Simulation summary

rev-vdW-DF2 run on AlH2I* → AlH2* + I* on the Al-terminated Ni2Al3(10-11) surface finished: r(Al···I) of the scissile bond in the transition structure = 3.22 Å, imaginary frequency of the transition state (magnitude, rigid slab) = 74 cm^-1, net Bader charge of the adsorbate at the transition state = -1.38 e, ZPE correction to the forward barrier = -0.01 eV